Computed values

Compound	Space group	Method	Result
tetragonal YMnFeB2	I-4m2	r²SCAN	states at the Fermi level per eV per atom of its element (Y 4d) 0.48; states at the Fermi level per eV per atom of its element (Mn 3d) 0.53; states at the Fermi level per eV per atom of its element (Fe 3d) 0.67; states at the Fermi level per eV per atom of its element (B 2p) 0.17
monoclinic C18H17IO3	P21	r2SCAN+rVV10	volume 9.8 Å³ per atom
La7Ga3N2	Cmmm	r²SCAN	states at the Fermi level per eV per atom of its element (La 5d) 0.77; states at the Fermi level per eV per atom of its element (La 4f) 0.091; states at the Fermi level per eV per atom of its element (Ga 4s) 0.024; states at the Fermi level per eV per atom of its element (Ga 4p) 0.56; states at the Fermi level per eV per atom of its element (N 2p) 0.046
orthorhombic MgCu3Au4	Pmma	r²SCAN	mean Bader basin volume (Mg) 5.2 Å³; mean Bader basin volume (Cu) 11.7 Å³; mean Bader basin volume (Au) 20.2 Å³